## ordered Cd₀.₅Hg₀.₅Te in P3m1, trigonal
PET-OMAD-S (machine-learned potential) results
heat of formation: -0.25 eV atom⁻¹

## RhCuIn₂ in P4/mmm, tetragonal
DFT-LDA results
remark: doubtful: it includes the strain energy of another functional's geometry
heat of formation: -0.17 eV atom⁻¹

## BaSrNBr in P2/m
PET-OMAD-S (machine-learned potential) results
heat of formation: -1.34 eV atom⁻¹

## rock-salt HfC in Fm-3m, cubic
GGA-PBEsol results
heat of formation: -1.03 eV atom⁻¹
lab value: formation enthalpy = -218.8 kJ/mol, or -1.134 eV/atom

## RuVN2 in P-6m2
MACE-MPA-0 (machine-learned potential) results
heat of formation: -0.23 eV atom⁻¹

## LaAl6 in Pm-3m
DFT-LDA results
heat of formation: 0.59 eV atom⁻¹

## AgCuAl in F-43m, cubic
SevenNet-0 (machine-learned potential) results
heat of formation: 0.05 eV atom⁻¹

## HfMoN₂ in P-6m2, hexagonal
WC results
heat of formation: -1.23 eV atom⁻¹

## Cu3Au-type NbIr₃
PET-MAD-S 1.6 (machine-learned potential) results
heat of formation: -0.67 eV atom⁻¹

## HfFeSi in Pnma, orthorhombic
DFT-LDA results
heat of formation: -0.89 eV atom⁻¹

## In₄P₃Bi in P-43m, cubic
PET-OMAD-S (machine-learned potential) results
heat of formation: -0.08 eV atom⁻¹

## NbMo in Pm-3m, cubic
optB88-vdW results
heat of formation: -0.13 eV atom⁻¹